DFT results

## α-Ta, Nb at a substitutional site (Nb_{Ta}), site fraction 1/32
PBEsol results
lattice constant a: 3.280 Å
mean distance from the doped site to its 8 nearest neighbours: 2.831 Å
change in volume per atom: -0.018 %

## Ir₃Rh (I4/mmm, tetragonal)
LDA results
density of states within about 0.2 eV of the Fermi level: 0.990 states/eV per atom
mean Fermi velocity: 5.656 10⁵ m/s

## orthorhombic-II ZrO₂(001) surface, 6.5-Å-thick slab
PBEsol results
electron affinity: 3.1 eV
measured: ZrO2 (phase not stated): electron affinity = 2.07 eV

## anti-K2NiF4-type Ca₄Bi₂O, Bi-site Te (Te_{Bi}), dopant: Te, 25%
PBEsol results
lattice constant a: 4.658 Å
lattice constant c: 16.49 Å
mean distance from the doped site to its 9 nearest neighbours: 3.276 Å
change in volume per atom: -0.726 %